Computed values

Compound  Symmetry  Case  Functional  Remark  Result
Si₃N₄(0001) (β phase, NH₂: 6.0 nm⁻², NH: 6.0 nm⁻²)  -  surface N atom (bonded to 2 H and Si, and to Si of the adsorbate; donating an H bond to N; level with the adsorbate-free surface's top heavy atom) beside intact adsorbed SiCl4, coverage 0.67 per nm²  r2SCAN ΔSCF on r2SCAN+rVV10 geometries  its lab check passed, but had no case like this  N 1s binding energy (referenced to the vacuum level of the adsorbate-free surface, calibrated to one measured line) 403.41 eV; N 1s binding energy shift relative to the substrate peak 2.99 eV; ΔBE_initial(N 1s) vs. substrate peak 2.52 eV; final-state contribution to the N 1s core-level shift relative to the substrate peak 0.47 eV
H-covered Si(111)  -  reaction Si2H6(g) + H* → SiH3* + SiH4(g) (exchange with a surface group; the molecule's Si atom gives one of its own H atoms to the leaving group, and takes the surface's) at a surface Si atom, 1.15 nm² cell  ωB97M-V//r2SCAN+rVV10 with a CCSD(T) cluster correction  not checked against measurements  precursor-state adsorption energy before reaction (negative = bound) -0.26 eV; reaction energy after desorption of the gaseous product, relative to the separated reactants -0.37 eV; energy of the adsorbed products relative to the separated reactants, before desorption -0.53 eV; energy needed to release the adsorbed product into the gas phase 0.16 eV
4H-SiC(0001) with bilayer-height steps and H termination away from the reaction site  -  reaction N2(g) → N2* (addition to dangling bonds; one N atom bonds to each site) at an atom of a step's edge and the lower terrace's nearest (bare C and bare Si), 2.62 nm² cell  rev-vdW-DF2//r2SCAN+rVV10  not checked against measurements  overall reaction energy, from the separated reactants to the product -0.64 eV
Cu  Fm-3m  Mg on Cu's site at the coherent twin boundary on (111)  r2SCAN meta-GGA  not checked against measurements  segregation energy at the site closest to the fault plane (negative = bound) -0.029 eV